Computed values

| formula | symmetry | case | functional | remark | result | experiment |
|---|---|---|---|---|---|---|
| ordered GeSe<sub>0.75</sub>S<sub>0.25</sub> | R3m, no. 160 | - | LDA | doubtful: it includes the strain energy of another functional's geometry | ΔH<sub>mix</sub> relative to GeSe (R3m) and GeS (R3m) 5.226 meV per atom | - |
| GaIn<sub>2</sub>AsSb<sub>2</sub>(010) slab | Imm2, no. 44 | film thickness 13.3 Å | r²SCAN | - | electron affinity (EA) 4.4 eV | - |
| fluorite-type CuAl<sub>2</sub> | - | V<sub>Al</sub> (q = 0), Al-rich case, periodic cell with 24 atoms | PBEsol+D3(BJ) | doubtful: it includes the strain energy of another functional's geometry | defect formation energy 2.4 eV | - |
| AuIrTi<sub>6</sub> | Pm-3, no. 200 | Pd<sub>Au</sub>, site fraction 1/4 | PBEsol | - | substitutional energy 0.1 eV | - |
| Fe<sub>3</sub>Mn | P4/mmm, no. 123 | V<sub>Fe</sub> (q = 0) (next to 4 Fe and 4 Mn), cell size N<sub>atoms</sub> = 32 | PBEsol | - | mean outward relaxation of the nearest neighbours around the defect -0.061 angstrom; max. displacement of host atoms 0.062 angstrom | - |
| wurtzite cadmium telluride(10-10) slab | - | film thickness 4.0 Å | WC | - | VBM depth below vacuum 5.4 eV | CdTe (phase not stated): ionisation energy = 5.78 eV (photothreshold) |
| Sb2SeSTe | No. 10 | antimony-site aluminum (next to 2 S, 1 Se and 3 Te), substituted fraction x = 1/16 | r2SCAN+rVV10 | doubtful: it includes the strain energy of another functional's geometry | substitutional energy -1.5 eV | - |
| Co2FeSi | Fm-3m | - | PBEsol | - | computed band-gap energy 0.0 eV | - |
| NbBiC<sub>2</sub> | R3m, no. 160 | isolated sheet, layer count 4 | PBE+D3(BJ) | - | cleavage energy 0.7 J/m² | - |
| YbH2 | Pnma | (110) surface, 5.9 Å film | r²SCAN | 4f levels left out | electron affinity (EA) 1.5 eV | - |
| ordered Mg<sub>0.5</sub>Zn<sub>0.5</sub>Te | R3m, no. 160 | - | PW91 | - | computed lowest direct bandgap 1.395 eV | - |
| ordered NaIn<sub>0.5</sub>Ga<sub>1.5</sub>O<sub>3</sub> | - | isolated sheet | PBE | - | mean nearest-neighbour (NN) spacing 1.941 angstrom; thickness t measured between outermost atomic centres 3.628 angstrom; cell parameter a 5.624 angstrom; average distance d<sub>avg</sub> from In to the 3 nearest atoms 2.155 angstrom; average distance d<sub>avg</sub> from Na to the 3 nearest atoms 2.194 angstrom | - |
| wurtzite indium phosphide(10-10) slab | P6<sub>3</sub>mc, no. 186 | film thickness 3.6 Å | PBEsol | - | VBM depth below vacuum 5.3 eV | InP (F-43m): ionisation energy = 5.75 eV |
| C54 titanium disilicide(001) slab | Fddd, no. 70 | film thickness 8.6 Å | PBEsol | - | workfunction 3.7 eV | TiSi2 (Fddd): work function = 3.95 eV |
| GaIn<sub>7</sub>Al<sub>4</sub>N<sub>12</sub> | P3m1, no. 156 | Ga<sub>In</sub> (q = 0) (site 1 of 3), relative to the pure elements, supercell of 24 atoms | PBEsol+D3(BJ) | doubtful: it includes the strain energy of another functional's geometry | defect formation energy -1.1 eV | - |
| GaAu(001) slab | Pnma, no. 62 | film thickness 9.7 Å | optB88-vdW | - | workfunction 4.5 eV | - |